Computed values

We ran HISS on the Zr$_\text{Si}$–O$_\text{i}$ center in alpha-quartz silica [P3$_{2}$21] (M$_{tot}$ = 2 μ_B at q = +2, M$_{tot}$ = 1 μ_B at q = +1) (remark: it has rearranged away from the named sites; such values missed their lab check) and found that its vertical emission energy if radiative (electron capture at charge +2) is 5.36 eV and its vertical photoionization energy (hole release from charge +2) is 3.61 eV. When Ge(100)-(2×1):Cl (one Cl per dimer atom) with 3.1 O per nm² adsorbed (periodic surface cell, 1.28 nm² in area) is calculated with r2SCAN+rVV10 (remark: a rebuilt layer, which a real surface needn't reach; from a provisional projection), the mean O-Ge ICOHP (added O bonded to 2 Ge) is -7.22 eV and the mean O-Ge bond order ICOBI (added O bonded to 2 Ge) is 0.77. We ran optB86b-vdW on r2SCAN geometries on Y solute in rhodium (Rh) [Fm-3m] (remark: the same calculation in r2SCAN missed its lab check on differences between solutes) and found that its equilibrium activation energy of diffusion by vacancies, from its most stable site is 3.34 eV. We ran r2SCAN ΔSCF on r2SCAN+rVV10 geometries on a C atom (bonded to 3 H and N; C-N 1.51 Å) of intact adsorbed SiMe3(NMe2) on AlN(0001), with three F for every four top Al atoms (coverage 1.00 per nm²) (remark: its lab check passed, but had no case like this; the slab has an unscreened polarization field; the slab's own field lowers the top's lines by roughly 0.55 eV against the substrate's; a bond of the surface opens) and found that its core-level C 1s binding energy (from the vacuum level of the adsorbate-free surface, calibrated to one measured line) is 291.57 eV. We ran r2SCAN on r2SCAN+rVV10 geometries on a Si atom (bonded to 2 H and 2 N, and to O of the surface) of intact adsorbed SiH2(NHtBu)2 on bare monoclinic ZrO2(-111) (coverage 0.75 per nm²) and found that its Bader charge of Si (ground state) is 2.93 e, its Bader charge of Si (with the core hole, counting its charge) is 2.50 e and its adsorbate's gain of Bader electrons with the core hole (which overstates the charge transfer) is 0.32. When a Si atom (bonded to 3 H and Si) of intact adsorbed Si2H6 on pristine monoclinic HfO$_{2}$(001) (adsorption density 0.95 nm⁻²) is calculated with HSE06 ΔSCF on r2SCAN+rVV10 geometries (remark: not checked against measurements; the surface is metastable, as it has a lower form; at best metastable, as a reacted form is lower; a bond of the surface opens), the core-level Si 2p3/2 binding-energy shift (relative to Si bonded to 3 H and Si in gaseous Si2H6) is -0.39 eV. We ran r2SCAN-D4//ωB97X-D3(BJ) on gaseous La(NH2)(NEtMe)2 (name: amidobis(ethylmethylamido)lanthanum) (remark: not checked against measurements) and found that its vertical ionization energy is 6.42 eV, its adiabatic ionization energy is 6.27 eV, its vertical electron affinity is 0.30 eV, its adiabatic electron affinity is 0.40 eV and its anion vertical detachment energy is 0.50 eV. When the band of the O-H stretch of weakly hydrogen-bonded OH bonded to two Al (the higher in wavenumber of 2 such; one mode per cell) at the reacting site before the step O-H* + O-SiMe2(NMe2)* → (O)2SiMe2* + HNMe2 (earlier: SiMe2(NMe2)2 binds at O-H and loses NMe2 as HNMe2) on hydroxylated α-Al2O3(0001), with 15.3 bridging OH per nm² (1.4 nm² cell) is calculated with r2SCAN+rVV10 (remark: such values missed their lab check in r2SCAN+rVV10; rough for a hydrogen-bonded group), the anharmonic wavenumber (Morse estimate) is 3704 cm-1. When a C atom (in CH3O3S, which has no bond to the surface; bonded to 3 H and S) of reacted MeSO3H (split into CH3O3S (with no bond to the surface) and H (on N)) on a-Si$_{2}$N$_{2}$O carrying 1.7 NH$_{2}$, 3.4 OH and 3.4 NH groups per square nanometre (adsorption density 0.85 nm⁻²) is calculated with r2SCAN+rVV10 (remark: one small patch, and a learned potential made the glass; the surface is metastable, as it has a lower form; other products may be lower), the bond length C-H is 1.09 Å, the bond length C-S is 1.77 Å and the height above the adsorbate-free surface's top heavy atom is 2.6 Å. When an O atom (bonded to 1 In and 2 Ga; 2.66 Å from the defect) at an O vacancy (charge +2; the missing O was bonded to 1 In, 1 Ga and 1 Zn; nearest metals Ga at 2.4 Å, Zn at 2.6 Å, In at 2.6 Å, Ga at 2.8 Å and Ga at 2.9 Å) in amorphous indium gallium zinc oxide with an atomic ratio of In:Ga:Zn = 1:4:1 is calculated with r2SCAN (remark: not checked against measurements; a learned potential made the glass; without the cell's charged background, about 0.2 eV higher per unit of positive charge; with the core hole its sign may differ), the initial-state O 1s binding-energy shift (relative to its element's mean in the defect-free film) is 0.14 eV and the initial-state O 1s binding-energy shift (relative to the same atom without the defect) is 0.45 eV. When defect complex of an oxygen vacancy and an added fluorine atom near the a-Al$_{2}$O$_{3}$/a-InGaZnO$_{4}$ heterointerface (a-InGaZnO$_{4}$ side of interface 1, d = 6.4 Å) is calculated with r2SCAN (remark: one site in one model; the defect moves or rebonds away from this site; a lower structure may be missing; not checked against measurements), the binding energy (positive if bound) relative to interstitial F 6.3 Å into the amorphous InGaZnO4 (Fermi level at the VBM of amorphous InGaZnO4) is 0.45 eV. When GaMe3 adsorbed on amorphous Ta2O5 with 4.7 OH per nm² (0.79 intact molecules per nm²) is calculated with r2SCAN+rVV10 (remark: one small patch, and a learned potential made the glass; the surface is metastable, as it has a lower form), the shortest bond from adsorbate Ga to surface O is 2.06 Å and the largest change in Ga-C bond length on adsorption is 0.028 Å. We ran r2SCAN+rVV10 on a Ti atom (in C12H21O2Ti; bonded to 2 O and 5 C, and to O of the surface) of the adsorbed product of the step O-H* + Ti(C5Me5)(OMe)3 → O-Ti(C5Me5)(OMe)2* + MeOH on TiO$_{2}$(001) (anatase, hydroxylated, terminal OH at 4.7 nm⁻²) (adsorption density 0.78 nm⁻²) (remark: the real surface's full reconstruction is left out; the product may have lower forms) and found that its shortest bond length Ti-O is 1.79 Å, its longest bond length Ti-O is 1.85 Å, its shortest bond length Ti-C is 2.36 Å, its longest bond length Ti-C is 2.38 Å, its bond length Ti-O (to the surface) is 1.92 Å and its height above the adsorbate-free surface's top heavy atom is 1.8 Å. We ran HSE06 on F_O in the Ti$_{3}$AlC(001)/m-HfO$_{2}$(001)/Ti$_{3}$AlC(001) stack (interface #1, 5.4 Å from the electrode's outermost atomic layer, in the monoclinic phase of HfO$_{2}$, CN = 3 (Hf), 7.5×10¹³/cm²) (remark: one site in one model; run without spin; only its sign was checked against measurements) and found that its shift of the electron barrier (positive if the effective work function rises) is 0.12 eV. When the vapor-phase conversion of NbBr$_{5}$ to Nb((CH$_{3}$)$_{3}$CNH)Br$_{4}$ by protonolysis with (CH$_{3}$)$_{3}$CNH$_{2}$ (byproduct HBr) is calculated with transition-state theory with Eckart tunneling on r2SCAN-D4//ωB97X-D3(BJ) (remark: the same calculation in ωB97M-V missed its lab check on rates), the log10 of the rate constant in cm³ molecule⁻¹ s⁻¹ (100 °C, high-pressure limit) is -20.4, the log10 of the rate constant in cm³ molecule⁻¹ s⁻¹ (200 °C, high-pressure limit) is -19.4, the log10 of the rate constant in cm³ molecule⁻¹ s⁻¹ (300 °C, high-pressure limit) is -18.7 and the log10 of the rate constant in cm³ molecule⁻¹ s⁻¹ (400 °C, high-pressure limit) is -18.2. We ran HSE06 on Cd$_\text{Ti}$ in tetragonal strontium titanate (charge -1, spin 1/2, about C1 symmetry, nucleus: Sr with 11 O at 2.45 to 2.96 Å, 2.81 Å from the atom with the most spin) (remark: this charge is never the stable one; some of the distortion may be the host's own; the isotropic part lacks core polarization) and found that its isotropic ⁸⁷Sr hyperfine coupling a is 3.79 MHz and its axial ⁸⁷Sr hyperfine coupling b (A∥ = a + 2b) is -0.17 MHz.